Computed values

Crystal	Symmetry	System	Method	Remark	Result
AuGeTe	Pmn2_1, No. 31	wavelength: 633, thickness: 10	r²SCAN	-	least plasma energy over polarisations 2.04 eV; ratio of the second-greatest to the greatest of the three principal plasma energies 0.76; width of the clear window above the lowest plasmon 0.00 eV; reflectance at 633 nm 52 %; plasmonic quality −ε1/ε2 at 633 nm 0.00; lightness L* 78
Ga2SbSe4	P4/nnc, No. 126	temperature: 900, bands: hse06, carriers: holes, doping: 19	strained cells' levels (r²SCAN, without spin-orbit coupling)	-	holes' deformation potential 1.7 eV
Sr2SbH	P4/nmm, No. 129	-	r²SCAN+rVV10	-	bulk modulus 39 GPa
sulvanite-type copper vanadium telluride	P-43m, No. 215	-	r²SCAN	-	lattice thermal conductivity along a at 300 K by the Boltzmann equation in r2SCAN 6.33 W/(m K); lattice thermal conductivity along b at 300 K by the Boltzmann equation in r2SCAN 6.33 W/(m K); lattice thermal conductivity along c at 300 K by the Boltzmann equation in r2SCAN 6.33 W/(m K); free path beyond which half of the heat is carried at 300 K by the Boltzmann equation in r2SCAN 99.6 nm; mean lattice thermal conductivity with one isotope of each element at 300 K by the Boltzmann equation in r2SCAN 6.47 W/(m K); share of the heat-carrying phonons' scattering that is by four-phonon collisions at 300 K by the Boltzmann equation in r2SCAN 12.0 %
Be2GeSiAs4	I-4, No. 82	(112) face	r²SCAN	may be polar	surface energy 1.14 J/m2
NaNi4P2	P4_2/mnm, No. 136	-	r²SCAN	-	bulk modulus 158 GPa
SrTi(BO3)2	R-3, No. 148	-	Boltzmann equation in r²SCAN	-	share of the lattice thermal conductivity that is tunnelling between modes at 300 K by the Boltzmann equation in r2SCAN 6.79 %; ratio of the best direction's lattice thermal conductivity to the worst's at 300 K by the Boltzmann equation in r2SCAN 1.94; lattice thermal conductivity in r2SCAN at 300 K in the worst direction 3.36 W/(m K); mean width of the phonons, as a share of their frequency, at 300 K by the Boltzmann equation in r2SCAN 2.26 %; mean lattice thermal conductivity at 300 K by the Boltzmann equation in r2SCAN 5.47 W/(m K)
Li2MgGeO4	Pmn21	-	AMSET without the carriers' screening of phonons (r²SCAN's bands fitted to HSE06's, with spin-orbit coupling)	-	share of polar phonons in the pure crystal's scattering of holes at 900 K 81 %; ratio of the best axis's peak power factor with holes at 900 K by AMSET to the worst axis's at that doping 1.6; peak power factor with holes at 900 K by AMSET along the best axis 1.6 μW/(cm K²); conductivity with 10¹⁹ holes per cm³ at 900 K by AMSET 0.00 S/cm; mobility with 10¹⁹ holes per cm³ at 900 K by AMSET 0.0 cm²/(V s)